Simulation summary

clean (100) surface of TiN, reaction Ru(tmm)(CO)3 → Ru(tmm)(CO)2* + CO* (Ru(tmm)(CO)3 = tricarbonyl(trimethylenemethane)ruthenium) at a full inhibitor layer of diethyl disulfide (bound by Et2S2 → 2 C2H5S*; 2.8 per nm²), surface cell area 1.78 nm², p = 10 Pa; transition-state theory on optB88-vdW//r²SCAN+rVV10 (remark: not checked against measurements; its electronic state is in doubt; with estimated vibrations); Arrhenius activation energy of the reaction from the adsorbed state (250 °C) 2.30 eV; log10 of the rate constant of the reaction from the adsorbed state in s⁻¹ (250 °C) -10.8; log10 of the forward rate per site in s⁻¹, ignoring the reverse reaction (250 °C) -19.5
amorphous HfO₂ slab terminated by 6.7 F per nm², reaction F* + HfCp(NMe2)3 → NMe2* + Hf(C5H5)F(NMe2)2 (HfCp(NMe2)3 = (cyclopentadienyl)tris(dimethylamido)hafnium), surface cell area 1.19 nm², p = 10 Pa; transition-state theory on rev-vdW-DF2//r²SCAN+rVV10 (remark: this method missed its lab check on sticking probabilities; one patch of a glass that a learned potential made; the saddle may be that of another motion; the slab has a lower form); Arrhenius activation energy of the reaction from the adsorbed state (250 °C) 0.75 eV; log10 of the rate constant of the reaction from the adsorbed state in s⁻¹ (250 °C) 7.8; log10 of the reverse rate constant in s⁻¹ (250 °C) 9.3; log10 of the reaction probability per collision (250 °C) -0.4
amorphous Si₃N₄ surface with 4.3 NH₂ nm⁻² and 4.3 NH nm⁻², reaction N-H* + HfCl4 → N-HfCl3* + HCl at a full inhibitor layer of phenol (bound by phenol → C6H5O* + H*; 1.7 per nm²), surface cell area 1.16 nm², p = 10 Pa; transition-state theory on r²SCAN+rVV10 (remark: not checked against measurements; its edge-sharing tetrahedra may be unusually reactive; one patch of a glass that a learned potential made; the slab has a lower form; with estimated vibrations); Arrhenius activation energy of the reaction from the adsorbed state (250 °C) 0.64 eV; log10 of the prefactor of the reaction from the adsorbed state in s⁻¹ (250 °C) 13.1; log10 of the rate constant of the reaction from the adsorbed state in s⁻¹ (250 °C) 7.0; log10 of the reverse rate constant in s⁻¹ (250 °C) 5.7; Arrhenius activation energy of desorption of the gaseous product (250 °C) 1.03 eV; log10 of the prefactor of desorption of the gaseous product in s⁻¹ (250 °C) 15.8
dried a-SiO₂ with strained, exposed Si sites and 1.4 free OH/nm², reaction C6H6N* + H2 → aniline + H* at a full inhibitor layer of aniline (bound by aniline → C6H6N* + H*; 1.4 per nm²), surface cell area 1.45 nm², p = 10 Pa; transition-state theory on ωB97M-V//r²SCAN+rVV10 (remark: r2SCAN+rVV10 missed its lab check on layers' densities and losses; a higher saddle may lie on the way; a lower path may exist; one patch of a glass that a learned potential made; the slab has a lower form); Arrhenius activation energy of the reaction from the adsorbed state (250 °C) 2.43 eV; log10 of the rate constant of the reaction from the adsorbed state in s⁻¹ (250 °C) -12.6; log10 of the reverse rate constant in s⁻¹ (250 °C) -4.8; log10 of the reaction probability per collision (250 °C) -25.8
clean tungsten (110) surface, reaction Mo(CO)6 → Mo(CO)5* + CO* at a full inhibitor layer of (dimethylamino)dimethyl(octyl)silane (bound by SiMe2(nOct)(NMe2) → SiC11H26N* + CH3*; 1.3 per nm²), surface cell area 1.48 nm², p = 10 Pa; transition-state theory on r²SCAN+rVV10 (remark: not checked against measurements; from a constrained structure, not a true saddle; the inhibitors move aside, over an unknown barrier; the rate leaves out the wait in a deeper state, so may be far too fast; the top may be a constrained point on the way into the layer; with estimated vibrations); Arrhenius activation energy of the reaction from the adsorbed state (250 °C) 0.57 eV; log10 of the prefactor of the reaction from the adsorbed state in s⁻¹ (250 °C) 12.1; log10 of the rate constant of the reaction from the adsorbed state in s⁻¹ (250 °C) 6.6; log10 of the reverse rate constant in s⁻¹ (250 °C) -20.0; log10 of the reaction probability per collision (250 °C) -4.5
Si(100)-(2×1), with one OH and one H on each dimer, and every OH on the same side of the row, reaction Ru(dmbd)(CO)3 → Ru(dmbd)(CO)2* + CO (Ru(dmbd)(CO)3 = tricarbonyl(2,3-dimethylbutadiene)ruthenium), 1.18 nm² cell, gas at 10 Pa; transition-state theory on HSE06-D3(BJ)//r²SCAN+rVV10 (remark: r2SCAN+rVV10 missed its lab check on sticking probabilities; with estimated vibrations); Arrhenius activation energy of the reaction from the adsorbed state (250 °C) 1.74 eV; log10 of the rate constant of the reaction from the adsorbed state in s⁻¹ (250 °C) -3.6; log10 of the reverse rate constant in s⁻¹ (250 °C) 9.3; log10 of the reaction probability per collision (250 °C) -15.8
bare Cu(111), reaction [C6H6N]* + Hf(MeCp)2Me(OMe) → Me* + [C6H6N]Hf(MeCp)2(OMe) (Hf(MeCp)2Me(OMe) = methoxo(methyl)bis(methylcyclopentadienyl)hafnium) at a full inhibitor layer of aniline (bound by aniline → C6H6N* + ½ H2; 5.4 per nm²), less one molecule per cell,, 1.48 nm² cell, gas at 10 Pa; transition-state theory on r²SCAN+rVV10 (remark: not checked against measurements; a surface atom is drawn up, over an unknown barrier; from a constrained structure, not a true saddle; the top may be a constrained point on the way into the layer; with estimated vibrations); Arrhenius activation energy of the reaction from the adsorbed state (250 °C) 2.29 eV; log10 of the rate constant of the reaction from the adsorbed state in s⁻¹ (250 °C) -10.5; log10 of the reverse rate constant in s⁻¹ (250 °C) 6.0; log10 of the reaction probability per collision (250 °C) -24.4
bare Ru(0001), reaction Ru(dmpd)2 → C14H21Ru* + H* (by C-H scission; Ru(dmpd)2 = bis(2,4-dimethylpentadienyl)ruthenium) at a full inhibitor layer of (dimethylamino)trimethylsilane (bound by SiMe3(NMe2) → SiC5H14N* + ½ H2; 1.9 per nm²), 1.57 nm² cell, gas at 10 Pa; transition-state theory on rev-vdW-DF2//r²SCAN+rVV10 (remark: not checked against measurements; an unconfirmed saddle; the inhibitors move aside, over an unknown barrier; with estimated vibrations); Arrhenius activation energy of the reaction from the adsorbed state (250 °C) 1.25 eV; log10 of the rate constant of the reaction from the adsorbed state in s⁻¹ (250 °C) 0.4
amorphous Al2O3 with 7.2 OH per nm², reaction [C6H5N]H* + InMe3 → [C6H5N]InMe2* + CH4 (InMe3 = trimethylindium) at a full inhibitor layer of aniline (bound by aniline + OH* → C6H6N* + H2O; 4.5 per nm²), less one molecule per cell,, 1.11 nm² cell, gas at 10 Pa; transition-state theory on rev-vdW-DF2//r²SCAN+rVV10 (remark: not checked against measurements; one patch of a glass that a learned potential made; the slab has a lower form; with estimated vibrations); Arrhenius activation energy of the reaction from the adsorbed state (250 °C) 1.44 eV; log10 of the rate constant of the reaction from the adsorbed state in s⁻¹ (250 °C) 0.9; log10 of the reverse rate constant in s⁻¹ (250 °C) 0.5; log10 of the reaction probability per collision (250 °C) -10.7
hydroxylated monoclinic ZrO₂ (1̄11) surface with a bridging OH density of 4.5 nm⁻², reaction C2H5O* + H2O → EtOH + OH* at a full inhibitor layer of ethanol (bound by EtOH + OH* → C2H5O* + H2O; 4.5 per nm²), surface cell area 1.33 nm², p = 10 Pa; transition-state theory on r²SCAN+rVV10 (remark: this method missed its lab check on layers' densities and losses; a lower path may exist); Arrhenius activation energy of the reaction from the adsorbed state (250 °C) 0.84 eV; log10 of the prefactor of the reaction from the adsorbed state in s⁻¹ (250 °C) 12.9; log10 of the rate constant of the reaction from the adsorbed state in s⁻¹ (250 °C) 4.8; log10 of the reaction probability per collision (250 °C) -1.8
bare Mo(110), reaction C3H8N* + H2 → NMe3 + H* at a full inhibitor layer of trimethylamine (bound by NMe3 → C3H8N* + ½ H2; 3.3 per nm²), 1.54 nm² cell, gas at 10 Pa; transition-state theory on rev-vdW-DF2//r²SCAN+rVV10 (remark: r2SCAN+rVV10 missed its lab check on layers' densities and losses; the saddle may be that of another motion); Arrhenius activation energy of the reaction from the adsorbed state (250 °C) 0.25 eV; log10 of the rate constant of the reaction from the adsorbed state in s⁻¹ (250 °C) 9.2; log10 of the reverse rate constant in s⁻¹ (250 °C) 7.1; log10 of the reaction probability per collision (250 °C) -3.6
clean cobalt (0001) surface, reaction C6H9* + H2O → hexyne + OH* at a full inhibitor layer of 3-hexyne (bound by hexyne → C6H9* + ½ H2; 3.4 per nm²), surface cell area 1.47 nm², p = 10 Pa; transition-state theory on rev-vdW-DF2//r²SCAN+rVV10 (remark: r2SCAN+rVV10 missed its lab check on layers' densities and losses; a higher saddle may lie on the way); Arrhenius activation energy of the reaction from the adsorbed state (250 °C) 0.86 eV; log10 of the rate constant of the reaction from the adsorbed state in s⁻¹ (250 °C) 1.8; log10 of the reverse rate constant in s⁻¹ (250 °C) 5.0; log10 of the reaction probability per collision (250 °C) -11.0
bare Rh(111), reaction Ru(EtCp)2 → C14H17Ru* + H* (by C-H scission; Ru(EtCp)2 = bis(ethylcyclopentadienyl)ruthenium), 0.99 nm² cell, gas at 10 Pa; transition-state theory on rev-vdW-DF2//r²SCAN+rVV10 (remark: this method missed its lab check on sticking probabilities; a higher saddle may lie on the way; crowded by its periodic images; its electronic state is in doubt; r2SCAN+rVV10's magnetism here may be an artefact; the adsorbed molecule has a nearly broken bond; with estimated vibrations); Arrhenius activation energy of the reaction from the adsorbed state (250 °C) 0.76 eV; log10 of the rate constant of the reaction from the adsorbed state in s⁻¹ (250 °C) 5.9
bare (001) face of TiSi₂ in the C54 structure (Strukturbericht notation), reaction Ru(EtCp)(dmpd) → Ru(EtCp)* + dmpd* (Ru(EtCp)(dmpd) = (2,4-dimethylpentadienyl)(ethylcyclopentadienyl)ruthenium), surface cell area 1.57 nm², p = 10 Pa; transition-state theory on r²SCAN+rVV10 (remark: this method missed its lab check on sticking probabilities; a higher saddle may lie on the way; the adsorbed molecule has a nearly broken bond; the saddle may be that of another motion; the slab has a lower form); Arrhenius activation energy of the reaction from the adsorbed state (250 °C) 0.75 eV; log10 of the prefactor of the reaction from the adsorbed state in s⁻¹ (250 °C) 14.6; log10 of the rate constant of the reaction from the adsorbed state in s⁻¹ (250 °C) 7.4
bare cubic TaN(100), distorted, reaction [C4H9O3P]H* + HfCl4 → [C4H9O3P]HfCl3* + HCl at a full inhibitor layer of butylphosphonic acid (bound by BuPO3H2 → PC4H10O3* + ½ H2; 5.2 per nm²), surface cell area 1.54 nm², p = 10 Pa; transition-state theory on optB88-vdW//r²SCAN+rVV10 (remark: not checked against measurements; a higher saddle may lie on the way; from a constrained structure, not a true saddle; the ideal slab's distortion is peculiar to this cell; with estimated vibrations); Arrhenius activation energy of the reaction from the adsorbed state (250 °C) 2.59 eV; log10 of the rate constant of the reaction from the adsorbed state in s⁻¹ (250 °C) -13.3; log10 of the reaction probability per collision (250 °C) -24.9
hydroxylated (0001) face of hexagonal wurtzite ZnO with OH in bridging positions at 5.6 groups per nm², reaction O-H* + RuCp2 → O-Ru(C5H5)* + CpH (RuCp2 = bis(cyclopentadienyl)ruthenium), surface cell area 1.08 nm², p = 10 Pa; transition-state theory on optB88-vdW//r²SCAN+rVV10 (remark: r2SCAN+rVV10 missed its lab check on sticking probabilities; the polar slab has an unscreened field); Arrhenius activation energy of the reaction from the adsorbed state (250 °C) 1.56 eV; log10 of the rate constant of the reaction from the adsorbed state in s⁻¹ (250 °C) -3.5; log10 of the reverse rate constant in s⁻¹ (250 °C) 8.6; log10 of the reaction probability per collision (250 °C) -13.0